First-principles data

| Compound | Symmetry | Method | Remark | Energy relative to the P4/m order [meV/atom] |
|---|---|---|---|---|
| Sc4Pd4SnPb | P4/mbm | SOGGA11 | doubtful: it includes the strain energy of another functional's geometry | 0.941 |